* initially bare amorphous HfO2, then modified (O replaced by 2 Br: 2.5 per nm²), recoil ejection of Hf from the surface, kick along the outward normal to the Hf atom, which has 3 Hf-O and 4 Hf-Br bonds to the surface and lies 1.62 Å below the highest atom, 1.19 nm² cell at 0 K, one trajectory after a recoil of 12.24 eV, the departing fragment being the kicked atoms with any ligands that hung on them, less any that have broken away: r2SCAN molecular dynamics (remark: may be off, as the trajectory didn't conserve energy well; a learned potential made the glass) retarding force on the leaving fragment at 335.92 fs 1.67 eV/Å, retarding force on the leaving fragment at 434.92 fs 0.87 eV/Å, retarding force on the leaving fragment at 710.91 fs -0.50 eV/Å, retarding force on the leaving fragment at 848.9 fs 0.66 eV/Å